Calculated properties

According to ωB97M-V//ωB97X-D3(BJ), anion dissociation (RhOF⁻ → RhO⁻ + F, gas phase) (remark: not checked against measurements; unsure, as CCSD(T) disagrees) has a reaction energy for dissociation at 0 K of 5.61 eV.

At the ωB97M-V//ωB97X-D3(BJ) level, the gas-phase dissociation CF3CF2CH3⁺ → CH3CF2CF2⁺ + F (parent molecule: 1,1,1,2,2-pentafluoropropane) (remark: not checked against measurements) shows a reaction energy for dissociation at 0 K of 2.46 eV.